DFT results

compound & space group & case & method & result \\
\hline
CuPtCo & P3m1 & biaxial ε$_{∥}$ = -0.8%, (0001) plane & EAM (force field) & V/N 12.3 Å^3/atom \\
Ni$_{5}$Lu & P6/mmm & biaxial ε$_{∥}$ = +2.4%, (11$\bar{2}$0) plane & DFT (LDA) & total magnetic moment per atom 0.12 μ_B/atom \\